Compound & Case & Functional & Result \\
\hline
third transition state in the aqueous cleavage of the Si-O bond of SiF-O at a corner of the cage Si4O6, whose other corners bear H (a cluster model of SiO2) by water (helped by H3PO4) & 3 further explicit waters, etchant at 1 mol/L, associative path; at this point: Si-O breaks and H transfer & B3LYP-D4/C-PCM & Si–O distance to the leaving group 2.038 angstrom; magnitude of the unstable-mode frequency 530 1/cm \\
first transition state in the aqueous cleavage of the Si-O bond of Si(OH)2-O in the ring Si(OH)2O(SiH2O)2 (a cluster model of strained SiO2) by water (helped by NH3) & 3 further explicit waters, etchant at 1 mol/L, associative path; at this point: Si-O forms and H transfer & B3LYP-D4/C-PCM & Si–O distance to the leaving group 1.664 angstrom; magnitude of the unstable-mode frequency 60 1/cm; forming Si–O bond distance 2.022 angstrom; attack angle relative to the bond to the leaving group 82 ° \\
transition state of the gas-phase ligand exchange Cu(dmap)2 + SiH2Cl2 → CuH(dmap) + SiHCl2OCH(CH2N(CH3)2)(CH3) & doublet path, step 1 of 2; dmap: 1-dimethylamino-2-propoxide & ωB97X-D3(BJ) & separation of the silicon and oxygen atoms between which the reaction forms a bond 1.76 angstrom; MBO of the Si–O bond that forms in the reaction 1.37 \\
transition state 1 of the SiH(GeH$_3$)$_2$-OH + HF$_2$⁻ reaction in water (Si–O scission, cluster model of SiGe) & 3 further explicit waters, etchant at 1 mol/L, associative path; at this point: Si-F forms & B3LYP-D4/C-PCM & Si–O distance to the leaving group 1.688 angstrom; magnitude of the unstable-mode frequency 129 1/cm; forming Si–F bond distance 2.158 angstrom; attack angle relative to the bond to the leaving group 84 ° \\